Crystal & Space group & System & Functional & Remark & Result & experimental value \\
\hline
tetragonal Sc$_2$PdCu$_2$ & I4/mmm, no. 139 & - & DFT-r2SCAN & - & E$_f$ -0.5 eV per atom & - \\
monoclinic LaZnAl & C2/m, no. 12 & - & DFT-PBEsol & - & electrical resistivity due to phonon scattering at 300 K along the least resistive direction 40.16 micro-ohm cm; resistivity anisotropy ρ$_{max}$/ρ$_{min}$ 1.53; phonon-limited electrical resistivity at 77 K from the Ziman formula 9.29 micro-ohm cm; phonon-limited TCR at 300 K 0.356 % per K; electron momentum relaxation time at 300 K (Drude model) 14.1 fs; plasma frequency (PBEsol) 2.61 eV & - \\
rhombohedral ordered ZnTe$_{0.25}$S$_{0.75}$ & R3m, no. 160 & - & r2SCAN+rVV10 & - & atomic volume 21 Å³/atom & - \\
orthorhombic HfSnO$_4$ & Cmmm, no. 65 & - & DFT-r2SCAN & - & bulk elastic modulus 216 GPa & - \\
tetragonal BaMnPF & P4/nmm, no. 129 & - & HSE06 with independent particles, at long wavelengths & - & HSE06 independent-particle birefringence in the long-wavelength limit 0.238; n(0) (HSE06, IPA) 2.45 & - \\
Ta2Si & I4/mcm & (310) surface & DFT-r2SCAN & - & specific surface energy 3.1 J m⁻² & - \\
orthorhombic NbCu & Cmcm, no. 63 & - & DFT-r2SCAN & - & net spin moment 0.0 μB/atom & - \\
tetragonal Ta$_2$Se & P4/nmm, no. 129 & - & DFT-PBEsol & - & logarithmic average phonon frequency ω$_{log}$ with spin-orbit coupling 12.8 meV; defect-free London length λ$_L$ with spin-orbit effects included 114 nm; clean-limit coherence length with SOC 43 nm; superconducting gap anisotropy on the Fermi surface including spin-orbit coupling 43 %; λ⟨ω²⟩ with SOC 168 meV² & - \\
corundum-type Lu$_2$S$_3$ & - & - & DFT-HSE06 & - & lattice thermal conductivity along the most conductive direction at 300 K from the Boltzmann transport equation with HSE06 7.31 W m-1 K-1 & - \\
rhombohedral Bi$_2$Te$_3$ & - & temperature: 300 & r2SCAN+rVV10 & - & largest eigenvalue of κ$_{lat}$ (r2SCAN, phonon BTE, T = 300 K) 2.21 W m-1 K-1; mean κ$_{lat}$ at 300 K with no phonon–isotope scattering (r2SCAN phonon BTE) 1.73 W m-1 K-1; relative weight of four-phonon processes in the scattering of heat-conducting phonons at 300 K (r2SCAN Boltzmann transport) 8.9 %; thermal-conductivity-weighted median phonon mean free path at 300 K from r2SCAN BTE calculations 23.9 nm; BTE-calculated LTC along the a axis at 300 K using r2SCAN 2.21 W m-1 K-1; κ$_{lat}$,b (300 K, BTE, r2SCAN) 2.21 W m-1 K-1 & thermal conductivity 2 W/(m K) (single crystal, 2.3e+19 carriers per cm³, in the basal plane, 300 K, n-type) \\
trigonal InSiS$_3$ & P$\bar{3}$1m, no. 162 & temperature: 300, mass of: In, mass: 28.0 & Boltzmann equation in r2SCAN+rVV10, with In's mass set to 28 & - & average lattice thermal conductivity at 300 K (BTE, r2SCAN) with the atomic mass of one element changed 9.33 W m-1 K-1; phonon thermal conductivity κ$_{ph}$ in the highest-κ direction at 300 K, from the Boltzmann equation with r2SCAN and a modified mass for one element 12.83 W m-1 K-1; r2SCAN BTE phonon thermal conductivity κ$_{ph}$ in the direction of poorest heat conduction at 300 K, with one element assigned a different mass 2.32 W m-1 K-1; lattice thermal conductivity anisotropy κ$_{max}$/κ$_{min}$ at 300 K with one element's mass changed (BTE, r2SCAN) 5.53; r2SCAN BTE isotope-pure κ$_{ph}$ at T = 300 K, averaged over directions, with one element assigned a different mass 9.40 W m-1 K-1; average phonon linewidth-to-frequency ratio at 300 K from the r2SCAN Boltzmann transport equation with the mass of one element modified 1.47 % & - \\
orthorhombic WAl$_4$ & Cmmm, no. 65 & - & DFT-r2SCAN & - & degree of current spin polarization (negative when minority-spin dominated) 1 %; lowest plasma frequency ω$_p$ along any direction 3.87 eV; max. eigenvalue of the ω$_p$ tensor 6.35 eV; ρ$_{0λ}$ 10.7 10⁻¹⁶ Ω m²; ρ × λ (best axis) 7.4 10⁻¹⁶ Ω m²; (ρλ)_max (worst axis) 17.4 10⁻¹⁶ Ω m² & - \\
tetragonal Y$_2$Te & I4/mmm, no. 139 & - & DFT-PBEsol & - & bulk elastic modulus 65 GPa & - \\
monoclinic NiRhB & C2/m, no. 12 & - & DFT-r2SCAN & - & E$_f$ -0.3 eV per atom & - \\
orthorhombic Zr$_4$GaC$_2$ & Cmcm, no. 63 & - & DFT-r2SCAN & - & fraction of the positive contribution to thermal expansion canceled by modes with negative Grüneisen parameters at 300 K (r2SCAN) 0.00 %; mean linear thermal expansion coefficient at 300 K within the full quasi-harmonic approximation (r2SCAN) 6.6 ×10⁻⁶ K⁻¹ & - \\
La2ZnO4 & Pnma & - & DFT-HSE06 & - & κ$_{lat}$ (a axis, 300 K, HSE06 BTE) 3.58 W m-1 K-1; lattice thermal conductivity κ$_b$ at 300 K from HSE06 BTE calculations 4.34 W m-1 K-1; HSE06 κ$_{ph}$(300 K) along the crystallographic c axis from the Peierls–Boltzmann equation 2.61 W m-1 K-1; mean free path above which phonons carry half of the heat at 300 K (Boltzmann transport, HSE06) 53.7 nm; direction-averaged LTC in the isotopically pure limit at 300 K (phonon BTE at the HSE06 level) 3.52 W m-1 K-1; four-phonon scattering fraction for heat-carrying phonons at 300 K (BTE, HSE06) 7.4 % & - \\
cubic SrPd & Pm$\bar{3}$m, no. 221 & - & DFT-r2SCAN & - & atomic volume 25 Å³/atom & - \\
monoclinic Ga$_2$Te$_2$Se & Cc, no. 9 & - & strained cells' levels (r2SCAN, without spin-orbit coupling) & - & valence-band deformation potential 2.0 eV & - \\
rhombohedral NbMoS$_4$ & R3m, no. 160 & - & r2SCAN, for the best-conducting or the mean polarisation & - & interband onset energy (interband ε₂ = 1, best-conducting or average polarisation) 0.80 eV; energy of the first plasmon for the polarisation of highest conductivity or averaged over polarisations 0.68 eV & - \\
tetragonal Mo$_9$NiSi$_6$ & I$\bar{4}$2m, no. 121 & - & r2SCAN+rVV10 & - & net spin moment 0.0 μB/atom & - \\
Pr3GaSi3 & Imm2 & - & DFT-r2SCAN & 4f levels left out & theoretical band gap E$_g$ 0.0 eV & - \\
rhombohedral Ca$_3$SnN$_3$(2$\bar{1}$$\bar{1}$3) surface & R$\bar{3}$, no. 148 & - & DFT-r2SCAN & - & specific surface energy 0.8 J m⁻² & - \\
tetragonal LaCuOTe & P4/nmm, no. 129 & - & DFT-r2SCAN & - & net spin moment 0.0 μB/atom & - \\
ThCr2Si2-type Co2P2Sm & - & - & DFT-r2SCAN & 4f levels left out & theoretical band gap E$_g$ 0.0 eV & - \\